Simulation summary

With r2SCAN meta-GGA, we obtain for Ti3Rh4Si (Pmma) a number of electrons in occupied 3d states per Ti atom of 2.8, an occupied Ti 3d band center relative to the Fermi level of -2.72 eV, a number of electrons in occupied 4d states per Rh atom of 8.3, an occupied Rh 4d band center relative to the Fermi level of -3.44 eV, a number of electrons in occupied 3p states per Si atom of 3.0 and an occupied Si 3p band center relative to the Fermi level of -4.47 eV.

With r2SCAN+rVV10, we obtain for KLiIn$_2$I$_8$ (potassium lithium indium iodide) (P$\bar{3}$) a number of electrons in occupied 3p states per K atom of 6.0, an occupied K 3p band center relative to the valence band maximum of -13.46 eV, a number of electrons in occupied 5s states per In atom of 1.0, an occupied In 5s band center relative to the valence band maximum of -5.69 eV, a number of electrons in occupied 5p states per In atom of 1.6 and a number of electrons in occupied 5p states per I atom of 5.3.

Calculations on Ba$_{11}$GaSb$_9$ (barium gallium antimonide) (Iba2) with r2SCAN+rVV10 yield a number of electrons in occupied 5p states per Ba atom of 6.0, an occupied Ba 5p band center relative to the valence band maximum of -13.63 eV, a number of electrons in occupied 4s states per Ga atom of 1.3, an occupied Ga 4s band center relative to the valence band maximum of -6.22 eV, a number of electrons in occupied 4p states per Ga atom of 2.1 and a number of electrons in occupied 5s states per Sb atom of 1.8.

With r2SCAN meta-GGA, we obtain for ZrPt$_2$Zn$_2$ intermetallic (P2$_1$/m) a number of electrons in occupied 4d states per Zr atom of 3.3, an occupied Zr 4d band center relative to the Fermi level of -3.00 eV, a number of electrons in occupied 5d states per Pt atom of 9.1, an occupied Pt 5d band center relative to the Fermi level of -3.71 eV, a number of electrons in occupied 3d states per Zn atom of 10 and an occupied Zn 3d band center relative to the Fermi level of -7.63 eV.

Calculations on LaPtIn$_2$ intermetallic (Cmcm) with r2SCAN meta-GGA yield a number of electrons in occupied 5d states per La atom of 2.0, an occupied La 5d band center relative to the Fermi level of -2.33 eV, a number of electrons in occupied 4f states per La atom of 0.2, an occupied La 4f band center relative to the Fermi level of -1.67 eV, a number of electrons in occupied 5d states per Pt atom of 9.0 and an occupied Pt 5d band center relative to the Fermi level of -3.28 eV.

Calculations on Ti$_3$ZnN (titanium zinc nitride) (Pm$\bar{3}$m) with r2SCAN meta-GGA yield a number of electrons in occupied 3d states per Ti atom of 2.9, an occupied Ti 3d band center relative to the Fermi level of -2.04 eV, a number of electrons in occupied 3d states per Zn atom of 9.9, an occupied Zn 3d band center relative to the Fermi level of -7.21 eV, a number of electrons in occupied 2p states per N atom of 4.2 and an occupied N 2p band center relative to the Fermi level of -5.64 eV.

Calculations on Ti$_3$CuAl$_3$Ge$_2$ (titanium copper aluminum germanide) (P$\bar{6}$2m) with r2SCAN meta-GGA yield a number of electrons in occupied 4s states per Ge atom of 1.2, an occupied Ge 4s band center relative to the Fermi level of -9.84 eV, a number of electrons in occupied 4p states per Ge atom of 3.2 and an occupied Ge 4p band center relative to the Fermi level of -3.91 eV.

Calculations on Heusler HoAu$_2$In with r2SCAN meta-GGA yield a number of electrons in occupied 5p states per In atom of 2.5 and an occupied In 5p band center relative to the Fermi level of -3.20 eV.

With r2SCAN meta-GGA, we obtain for NaLaP$_4$O$_{12}$ (P2$_1$/c) a number of electrons in occupied 2p states per O atom of 5.0 and an occupied O 2p band center relative to the valence band maximum of -2.52 eV.

Calculations on C$_{14}$H$_{16}$O$_2$Pd (C222$_1$) with r2SCAN+rVV10 yield a number of electrons in occupied 4d states per Pd atom of 8.8, an occupied Pd 4d band center relative to the valence band maximum of -2.11 eV, a number of electrons in occupied 1s states per H atom of 0.7, an occupied H 1s band center relative to the valence band maximum of -5.44 eV, a number of electrons in occupied 2p states per C atom of 2.8 and an occupied C 2p band center relative to the valence band maximum of -5.02 eV.

With r2SCAN meta-GGA, we obtain for TmRhIn intermetallic (P$\bar{6}$2m) a number of electrons in occupied 5d states per Tm atom of 2.0, an occupied Tm 5d band center relative to the Fermi level of -2.47 eV, a number of electrons in occupied 4d states per Rh atom of 8.5, an occupied Rh 4d band center relative to the Fermi level of -2.31 eV, a number of electrons in occupied 5s states per In atom of 1.1 and an occupied In 5s band center relative to the Fermi level of -6.10 eV.

With r2SCAN meta-GGA, we obtain for LaYIn$_2$ intermetallic (P4/mmm) a number of electrons in occupied 5s states per In atom of 1.2, an occupied In 5s band center relative to the Fermi level of -5.60 eV, a number of electrons in occupied 5p states per In atom of 2.1 and an occupied In 5p band center relative to the Fermi level of -1.81 eV.

With r2SCAN+rVV10, we obtain for RbAgGa2Br8 (P-3) a number of electrons in occupied 4p states per Rb atom of 6.0, an occupied Rb 4p band center relative to the valence band maximum of -9.90 eV, a number of electrons in occupied 4d states per Ag atom of 9.9, an occupied Ag 4d band center relative to the valence band maximum of -1.90 eV, a number of electrons in occupied 4s states per Ga atom of 1.0 and an occupied Ga 4s band center relative to the valence band maximum of -7.62 eV.

Calculations on Hf2ZrNi2Rh2As4 (Pm) with r2SCAN meta-GGA yield a number of electrons in occupied 5d states per Hf atom of 3.1, an occupied Hf 5d band center relative to the Fermi level of -2.97 eV, a number of electrons in occupied 4d states per Zr atom of 3.1, an occupied Zr 4d band center relative to the Fermi level of -2.83 eV, a number of electrons in occupied 3d states per Ni atom of 8.9 and an occupied Ni 3d band center relative to the Fermi level of -2.15 eV.

With r2SCAN meta-GGA, we obtain for Sc$_3$Zr$_2$NbN$_6$ (scandium zirconium niobium nitride) (C2/m) a number of electrons in occupied 2p states per N atom of 4.2 and an occupied N 2p band center relative to the Fermi level of -4.77 eV.

Calculations on C$_9$H$_{13}$N$_5$O$_3$ (P$\bar{1}$) with r2SCAN+rVV10 yield a number of electrons in occupied 2p states per C atom of 2.5, an occupied C 2p band center relative to the valence band maximum of -5.68 eV, a number of electrons in occupied 1s states per H atom of 0.6, an occupied H 1s band center relative to the valence band maximum of -5.92 eV, a number of electrons in occupied 2p states per O atom of 4.7 and an occupied O 2p band center relative to the valence band maximum of -3.27 eV.

With r2SCAN meta-GGA, we obtain for NaBa6 (P-1) a number of electrons in occupied 5p states per Ba atom of 6.0 and an occupied Ba 5p band center relative to the valence band maximum of -14.78 eV.

With r2SCAN meta-GGA, we obtain for LiLa$_2$HO$_3$ (Immm) a number of electrons in occupied 5d states per La atom of 1.3, an occupied La 5d band center relative to the valence band maximum of -2.66 eV, a number of electrons in occupied 4f states per La atom of 0.2, an occupied La 4f band center relative to the valence band maximum of -1.83 eV, a number of electrons in occupied 2p states per O atom of 4.9 and an occupied O 2p band center relative to the valence band maximum of -2.16 eV.

Calculations on K2Cu2ThS4 (C2/m) with r2SCAN meta-GGA yield a number of electrons in occupied 3p states per K atom of 6.0, an occupied K 3p band center relative to the valence band maximum of -14.41 eV, a number of electrons in occupied 3d states per Cu atom of 9.7, an occupied Cu 3d band center relative to the valence band maximum of -1.94 eV, a number of electrons in occupied 6d states per Th atom of 2.4 and a number of electrons in occupied 5f states per Th atom of 0.7.

With r2SCAN+rVV10, we obtain for Ta2NbTe4Se2 (P3m1) a number of electrons in occupied 5d states per Ta atom of 4.1, an occupied Ta 5d band center relative to the Fermi level of -2.37 eV, a number of electrons in occupied 4d states per Nb atom of 4.0, an occupied Nb 4d band center relative to the Fermi level of -2.92 eV, a number of electrons in occupied 5s states per Te atom of 1.8 and an occupied Te 5s band center relative to the Fermi level of -11.14 eV.

With r2SCAN meta-GGA, we obtain for Zr$_3$NiPdAuZn$_3$ (P$\bar{6}$) a number of electrons in occupied 5d states per Au atom of 9.6, an occupied Au 5d band center relative to the Fermi level of -5.41 eV, a number of electrons in occupied 3d states per Zn atom of 9.9 and an occupied Zn 3d band center relative to the Fermi level of -7.36 eV.

With r2SCAN meta-GGA, we obtain for PrZnGa intermetallic (P6$_3$/mmc) a number of electrons in occupied 5d states per Pr atom of 2.3, an occupied Pr 5d band center relative to the Fermi level of -1.92 eV, a number of electrons in occupied 3d states per Zn atom of 9.9, an occupied Zn 3d band center relative to the Fermi level of -7.35 eV, a number of electrons in occupied 4s states per Ga atom of 1.3 and an occupied Ga 4s band center relative to the Fermi level of -6.27 eV.

Calculations on C24H24I6N12O2 (P-1) with r2SCAN+rVV10 yield a number of electrons in occupied 2p states per C atom of 2.5, an occupied C 2p band center relative to the valence band maximum of -5.82 eV, a number of electrons in occupied 1s states per H atom of 0.6, an occupied H 1s band center relative to the valence band maximum of -6.92 eV, a number of electrons in occupied 2p states per O atom of 4.9 and an occupied O 2p band center relative to the valence band maximum of -6.31 eV.

Calculations on C$_4$H$_4$B$_2$N$_{20}$ (P$\bar{1}$) with r2SCAN+rVV10 yield a number of electrons in occupied 2p states per C atom of 2.5, an occupied C 2p band center relative to the valence band maximum of -5.65 eV, a number of electrons in occupied 1s states per H atom of 0.6, an occupied H 1s band center relative to the valence band maximum of -6.40 eV, a number of electrons in occupied 2p states per B atom of 1.6 and an occupied B 2p band center relative to the valence band maximum of -7.59 eV.

Calculations on CuHTe (P-1) with r2SCAN+rVV10 yield a number of electrons in occupied 3d states per Cu atom of 9.8, an occupied Cu 3d band center relative to the Fermi level of -2.95 eV, a number of electrons in occupied 1s states per H atom of 1.0, an occupied H 1s band center relative to the Fermi level of -6.45 eV, a number of electrons in occupied 5s states per Te atom of 1.9 and an occupied Te 5s band center relative to the Fermi level of -11.53 eV.

Calculations on K$_2$Ba$_2$NpO$_6$ (potassium barium neptunium oxide) (C2/m) with r2SCAN+U yield a number of electrons in occupied 3p states per K atom of 6.0, an occupied K 3p band center relative to the valence band maximum of -12.73 eV, a number of electrons in occupied 5p states per Ba atom of 5.9, an occupied Ba 5p band center relative to the valence band maximum of -10.79 eV, a number of electrons in occupied 6d states per Np atom of 1.7 and an occupied Np 6d band center relative to the valence band maximum of -2.54 eV.

Calculations on Ni$_2$RhPtSi$_2$ (nickel rhodium platinum silicide) (P4mm) with r2SCAN meta-GGA yield a number of electrons in occupied 3d states per Ni atom of 8.9, an occupied Ni 3d band center relative to the Fermi level of -2.22 eV, a number of electrons in occupied 4d states per Rh atom of 8.5, an occupied Rh 4d band center relative to the Fermi level of -2.61 eV, a number of electrons in occupied 5d states per Pt atom of 9.0 and an occupied Pt 5d band center relative to the Fermi level of -4.00 eV.

With r2SCAN+rVV10, we obtain for Hg$_3$ZrSe$_2$Cl$_6$ (P2$_1$/c) a number of electrons in occupied 5d states per Hg atom of 9.9, an occupied Hg 5d band center relative to the valence band maximum of -5.46 eV, a number of electrons in occupied 4d states per Zr atom of 2.4, a number of electrons in occupied 4p states per Se atom of 4.6, an occupied Se 4p band center relative to the valence band maximum of -1.80 eV and a number of electrons in occupied 3p states per Cl atom of 5.5.

With r2SCAN meta-GGA, we obtain for La$_{12}$Co$_6$Ni intermetallic (Im$\bar{3}$) a number of electrons in occupied 5d states per La atom of 2.3, an occupied La 5d band center relative to the Fermi level of -1.51 eV, a number of electrons in occupied 4f states per La atom of 0.2, an occupied La 4f band center relative to the Fermi level of -1.16 eV, a number of electrons in occupied 3d states per Co atom of 7.9 and an occupied Co 3d band center relative to the Fermi level of -1.73 eV.

With r2SCAN meta-GGA, we obtain for Li7Cu2N3 (R-3m) a number of electrons in occupied 3d states per Cu atom of 9.5, an occupied Cu 3d band center relative to the valence band maximum of -2.59 eV, a number of electrons in occupied 2p states per N atom of 4.8 and an occupied N 2p band center relative to the valence band maximum of -2.70 eV.

Calculations on Sr$_2$Pd$_4$Sb$_3$As (P$\bar{4}$m2) with r2SCAN meta-GGA yield a number of electrons in occupied 4d states per Pd atom of 9.4, an occupied Pd 4d band center relative to the Fermi level of -3.28 eV, a number of electrons in occupied 5s states per Sb atom of 1.7, an occupied Sb 5s band center relative to the Fermi level of -9.71 eV, a number of electrons in occupied 5p states per Sb atom of 3.7 and an occupied Sb 5p band center relative to the Fermi level of -3.21 eV.

With r2SCAN+rVV10, we obtain for CeAm$_2$Po$_3$ (Immm) a number of electrons in occupied 5f states per Am atom of 6.9, an occupied Am 5f band center relative to the Fermi level of -0.90 eV, a number of electrons in occupied 6p states per Po atom of 4.3 and an occupied Po 6p band center relative to the Fermi level of -3.65 eV.